Calculated properties

Q: What does HSE06 on r²SCAN geometries give for an H atom (of a hydroxyl; nearest O at 1.001 and 1.71 Å; its O has Ga at 2.04 Å (which has 5 O), Zn at 2.16 Å (5 O), In at 2.18 Å (6 O)) at interstitial H (charge +1; as a hydroxyl; nearest metals Zn at 2.3 Å, Ga at 2.4 Å, Zn at 2.4 Å, In at 2.6 Å and Zn at 2.7 Å) in amorphous InGaZnO4 (cooled at 3 K/ps) (remark: such values missed their lab check, which had only other elements; a learned potential made the glass)?
A: The quadrupole coupling C_Q of ²H is 0.191 MHz and the field-gradient asymmetry η is 0.03.